Q: What does r²SCAN give for Li2CaMg10 (space group Fmmm)?
A: The colour CIELAB (L*) is 93, the colour CIELAB (a*) is 0.00, the colour CIELAB (b*) is 0.00 and the colour CIELAB (C*) is 0.00.

Q: What does r²SCAN give for Ta<sub>2</sub>Rh<sub>5</sub>Ga (space group Pbam)?
A: The colour CIELAB (L*) is 79, the colour CIELAB (a*) is -1, the colour CIELAB (b*) is -1 and the colour CIELAB (C*) is 1.

Q: What does r²SCAN give for L10 MgIn?
A: The colour CIELAB (L*) is 93, the colour CIELAB (a*) is -1, the colour CIELAB (b*) is 0.00 and the colour CIELAB (C*) is 2.

Task: estimate the r2SCAN+U result for Ag<sub>3</sub>Mn<sub>4</sub>ZrO<sub>12</sub> (space group Im-3).
Answer: colour CIELAB (L*) 62, colour CIELAB (a*) -3, colour CIELAB (b*) 1 and colour CIELAB (C*) 3

Task: estimate the r2SCAN+rVV10 result for La5CTe4 (space group I4).
Answer: colour CIELAB (L*) 56, colour CIELAB (a*) 0.00, colour CIELAB (b*) -3 and colour CIELAB (C*) 3

Task: estimate the r²SCAN result for Mg4RuIrSi2 (space group P-6m2).
Answer: colour CIELAB (L*) 76, colour CIELAB (a*) -2, colour CIELAB (b*) -2 and colour CIELAB (C*) 3

Q: What does r²SCAN give for ordered W<sub>0.5</sub>Mo<sub>0.5</sub>Rh<sub>2</sub> (space group C2/m)?
A: The colour CIELAB (L*) is 84, the colour CIELAB (a*) is 3, the colour CIELAB (b*) is -4 and the colour CIELAB (C*) is 5.

Task: estimate the r²SCAN result for CaLuNi<sub>2</sub>Al<sub>4</sub> (space group Amm2).
Answer: colour CIELAB (L*) 77, colour CIELAB (a*) 1, colour CIELAB (b*) -2 and colour CIELAB (C*) 2

Task: estimate the r²SCAN result for Ti5ZnBi3 (space group P63/mcm).
Answer: colour CIELAB (L*) 74, colour CIELAB (a*) 1, colour CIELAB (b*) 6 and colour CIELAB (C*) 6

Q: What does r²SCAN give for Pd<sub>2</sub>Zn (space group I4/mmm)?
A: The colour CIELAB (L*) is 82, the colour CIELAB (a*) is 0.00, the colour CIELAB (b*) is 7 and the colour CIELAB (C*) is 7.

Q: What does r²SCAN give for Hf<sub>2</sub>NbAl (space group P4/mmm)?
A: The colour CIELAB (L*) is 79, the colour CIELAB (a*) is 1, the colour CIELAB (b*) is -2 and the colour CIELAB (C*) is 2.

Task: estimate the r²SCAN result for Ca<sub>6</sub>Tl<sub>5</sub>Sn (space group Cmmm).
Answer: colour CIELAB (L*) 84, colour CIELAB (a*) 4, colour CIELAB (b*) 16 and colour CIELAB (C*) 16

Task: estimate the r²SCAN result for Ba<sub>2</sub>PdGa<sub>4</sub>Ge<sub>3</sub> (space group P-4m2).
Answer: colour CIELAB (L*) 79, colour CIELAB (a*) 1, colour CIELAB (b*) -1 and colour CIELAB (C*) 2

Q: What does r²SCAN give for Ba<sub>3</sub>Ga<sub>3</sub>Ge<sub>2</sub> (space group Cmcm)?
A: The colour CIELAB (L*) is 73, the colour CIELAB (a*) is 0.00, the colour CIELAB (b*) is 0.00 and the colour CIELAB (C*) is 0.00.

Task: estimate the r²SCAN result for copper dialuminide (space group I4/mmm).
Answer: colour CIELAB (L*) 89, colour CIELAB (a*) 6, colour CIELAB (b*) 0.00 and colour CIELAB (C*) 6

Task: estimate the r²SCAN result for Sr<sub>3</sub>Pt<sub>2</sub>Ga<sub>9</sub> (space group Immm).
Answer: colour CIELAB (L*) 80, colour CIELAB (a*) 2, colour CIELAB (b*) 2 and colour CIELAB (C*) 3